| Crystal | Space group | Case | Functional | Result |
|---|---|---|---|---|
| LaNiFeAl2 | P4/nmm | - | r2SCAN | density of states within about 0.4 eV of the Fermi level 0.831 states/eV per atom; spin polarisation near the Fermi level -17.14 %; largest spin moment on one atom 2.196 μB |
| Sc2AuGa3 | P3m1 | - | TM | density of states within about 0.4 eV of the Fermi level 0.318 states/eV per atom |
| Ti2CoNi2Si10 | R-3m | V_Ni^×, periodic cell with 45 atoms | vdW-DF-cx | density of states within about 0.4 eV of the Fermi level 0.339 states/eV per atom |
| V6CrRu5 | Immm | - | vdW-DF3-opt2 | density of states within about 0.4 eV of the Fermi level 1.162 states/eV per atom |
| Zr6IrSb2 | P-62m | - | HSE06 | density of states within about 0.4 eV of the Fermi level 0.556 states/eV per atom; shear modulus (Hill average) 72.89 GPa; Young's modulus (Hill average) 183.9 GPa; elastic constant C11 224.3 GPa; elastic constant C12 96.59 GPa; elastic constant C13 80.57 GPa |
| Pd3AgCu2 | P-3m1 | V_Pd^× (next to 3 Ag, 3 Cu and 6 Pd), periodic cell with 54 atoms | r2SCAN | density of states within about 0.4 eV of the Fermi level 0.496 states/eV per atom |
| TaMo3S7Se | P3m1 | P_Se, on 1 of 4 sublattice sites | r2SCAN+D3(BJ) | density of states within about 0.4 eV of the Fermi level 0.276 states/eV per atom |
| MoSn2 | I4/mcm | Ge_Sn, on 1 of 16 sublattice sites | r2SCAN | density of states within about 0.4 eV of the Fermi level 0.438 states/eV per atom |
| TiCoSi4 | R-3m | - | PBEsol | density of states within about 0.4 eV of the Fermi level 0.337 states/eV per atom |
| Sc4ZnC2Bi | P-6m2 | W_Sc (site 2 of 2), on 1 of 16 sublattice sites | PBEsol | density of states within about 0.4 eV of the Fermi level 0.581 states/eV per atom |
| MnFe2Si | Fm-3m | Bi substituting for Si, 1 in 8 | PBEsol | density of states within about 0.4 eV of the Fermi level 0.813 states/eV per atom; spin polarisation near the Fermi level 79.05 %; net spin moment of the cell 25.02 μB; largest spin moment on one atom 2.525 μB |
| Au2CuSn3 | Cmcm | - | OFR2 | density of states within about 0.4 eV of the Fermi level 0.373 states/eV per atom |
| Chevrel-phase Mo6BiSe8 | - | - | r2SCAN | density of states within about 0.4 eV of the Fermi level 0.371 states/eV per atom |
| Sc3Ga | Pm-3m | O_i^×, periodic cell with 32 atoms | PBEsol | density of states within about 0.4 eV of the Fermi level 1.187 states/eV per atom |
| ZrTi2PdO | I4/mcm | N_O, on 1 of 6 sublattice sites | r2SCAN | density of states within about 0.4 eV of the Fermi level 0.762 states/eV per atom |
| Si7C | Pm | P substituting for Si (site 5 of 7), 1.79% P | r2SCAN | density of states within about 0.4 eV of the Fermi level 0.104 states/eV per atom |